Compound  Space group  System  Functional  Remark  Result
CaAu2GaAl  P4/nmm  (100) surface, 6.5 Å film  DFT (PBEsol)  doubtful  density of states within about 0.2 eV of the Fermi level 0.461 states/eV per atom
Pd2BaP4(100)  I4/mmm  6.8 Å thick  DFT (r2SCAN)  -  density of states within about 0.2 eV of the Fermi level 0.202 states/eV per atom
La3Pt2CuIn3  P-62m  (10-10) surface, 20.0 Å film  DFT (PBEsol)  -  density of states within about 0.2 eV of the Fermi level 0.716 states/eV per atom
AlCa2Si  -  slab model of the (010) surface, ~11 Å thick, indexed on the ordered crystal's axes  hybrid DFT (HSE06)  -  density of states within about 0.2 eV of the Fermi level 0.306 states/eV per atom
PtCoFe(11-20)  P-6m2  10.2 Å thick  DFT (PBEsol)  -  density of states within about 0.2 eV of the Fermi level 0.756 states/eV per atom; spin polarisation near the Fermi level -58.93 %; largest spin moment on one atom 2.908 μB
PtK2RbO4  I-4m2  -  r2SCAN+D3(BJ)-ATM  -  density of states within about 0.2 eV of the Fermi level 1.473 states/eV per atom
Cu2PdHf2  P4/mbm  -  hybrid DFT (HSE06)  -  density of states within about 0.2 eV of the Fermi level 0.573 states/eV per atom
iridium monoboride(11-20)  P-6m2  4.5 Å thick  DFT (PBEsol)  -  density of states within about 0.2 eV of the Fermi level 0.632 states/eV per atom
ZnTi3N(10-10)  P6_3/mmc  14.7 Å thick  DFT-LDA  -  density of states within about 0.2 eV of the Fermi level 0.710 states/eV per atom
Pt5TiMg4(110)  P4/mmm  8.3 Å thick  DFT (r2SCAN)  -  density of states within about 0.2 eV of the Fermi level 0.440 states/eV per atom
platinum monoboride(11-20)  P-3m1  4.6 Å thick  HISS+SOC  -  density of states within about 0.2 eV of the Fermi level 0.233 states/eV per atom
AgAuMg2  -  slab model of the (110) surface, ≈9 Å thick, Ag → Cd substitution at the outermost Ag sites  PBEsol+SOC  doubtful  density of states within about 0.2 eV of the Fermi level 0.316 states/eV per atom
In2IrO6(100)  Pnnm  10.0 Å thick  DFT (r2SCAN)  -  density of states within about 0.2 eV of the Fermi level 0.586 states/eV per atom
Bi2ZnSr6(10-10)  P-62m  15.3 Å thick  BEEF-vdW  -  density of states within about 0.2 eV of the Fermi level 0.608 states/eV per atom
Nb11Ta  -  slab model of the (001) surface, ≈15 Å thick, Nb → Cr substitution at the outermost Nb sites  DFT (r2SCAN)  -  density of states within about 0.2 eV of the Fermi level 1.138 states/eV per atom; spin polarisation near the Fermi level 6.90 %; largest spin moment on one atom 3.170 μB
InCoTi2(100)  C2/m  12.3 Å thick  hybrid DFT (HSE06)  -  density of states within about 0.2 eV of the Fermi level 0.501 states/eV per atom
InIr2Ca2(100)  P4/mbm  6.9 Å thick  r2SCAN+SOC  -  density of states within about 0.2 eV of the Fermi level 0.660 states/eV per atom
OsMgO4  -  slab model of the (010) surface, t_film ≈ 13 Å, surface ∥ parent {110}_tet, Se replacing the outermost O  hybrid DFT (HSE06)  -  density of states within about 0.2 eV of the Fermi level 0.064 states/eV per atom; spin polarisation near the Fermi level 42.56 %
Zr2Ti3RuN6  C2/m  (010) surface, 13.8 Å film  hybrid DFT (HSE06)  -  density of states within about 0.2 eV of the Fermi level 0.353 states/eV per atom
NbHf3CN2(010)  Imm2  11.3 Å thick  vdW-DF-cx  -  density of states within about 0.2 eV of the Fermi level 0.484 states/eV per atom
Sn4S5(001)  I4/m  8.3 Å thick  DFT (r2SCAN)  -  density of states within about 0.2 eV of the Fermi level 0.450 states/eV per atom
NiPd2Te2(010)  Ibam  11.3 Å thick  hybrid DFT (HSE06)  -  density of states within about 0.2 eV of the Fermi level 0.383 states/eV per atom
NiPtCo3Fe5  P4mm  -  hybrid DFT (HSE06)  -  density of states within about 0.2 eV of the Fermi level 0.219 states/eV per atom; spin polarisation near the Fermi level -5.73 %; largest spin moment on one atom 3.475 μB
CrPd4Au4  I4/mmm  (100) surface, 8.4 Å film  DFT (PBEsol)  not the ground state  density of states within about 0.2 eV of the Fermi level 0.891 states/eV per atom; spin polarisation near the Fermi level 43.33 %; largest spin moment on one atom 3.089 μB
Ni2ScSb(110)  Fm-3m  4.4 Å thick  DFT-LDA  doubtful  density of states within about 0.2 eV of the Fermi level 0.715 states/eV per atom
Cu2V(10-10)  P6/mmm  17.9 Å thick  DFT (r2SCAN)  -  density of states within about 0.2 eV of the Fermi level 0.696 states/eV per atom
TaCoAl2  P4/mmm  (110) surface, 10.0 Å film  DFT-LDA  -  density of states within about 0.2 eV of the Fermi level 0.653 states/eV per atom; spin polarisation near the Fermi level -6.29 %; largest spin moment on one atom 0.430 μB
Ga2Ir2LaSr  P-3m1  -  DFT (PBEsol)  -  density of states within about 0.2 eV of the Fermi level 0.623 states/eV per atom
Y2CoAl  P4/mmm  -  DFT (PBEsol)  -  density of states within about 0.2 eV of the Fermi level 0.513 states/eV per atom; mean Fermi velocity 3.742 10⁵ m/s; spin polarisation near the Fermi level 7.50 %; largest spin moment on one atom 0.873 μB
In2Sc4O(001)  I4/mmm  7.5 Å thick  WC  -  density of states within about 0.2 eV of the Fermi level 0.598 states/eV per atom
AlAuV4C2  P-6m2  -  DFT (r2SCAN)  -  density of states within about 0.2 eV of the Fermi level 0.496 states/eV per atom
HfNi6Si6  P6/mmm  (10-11) surface, 3.7 Å film  DFT (r2SCAN)  -  density of states within about 0.2 eV of the Fermi level 0.781 states/eV per atom